Cs3Bi3PaSe8 (R-3m) | r2SCAN+rVV10 | formation energy: -1.1 eV/atom
Au3Sc4Ge (R-3m) | r2SCAN | formation energy: -0.8 eV/atom
NiK2O2 (I4/mmm) | r2SCAN+U | formation energy: -1.3 eV/atom
Sn3Gd5O (P6_3/mcm) | r2SCAN | formation energy: -1.4 eV/atom
Y4Al2P (C2/m) | r2SCAN | formation energy: -0.8 eV/atom
ScAu2FeO6 (C2/c) | r2SCAN+U | formation energy: -1.4 eV/atom
Ti4NbTe8 (C2/m) | r2SCAN+rVV10 | formation energy: -0.8 eV/atom
FeMnYGe2 (I-4m2) | r2SCAN | formation energy: -0.5 eV/atom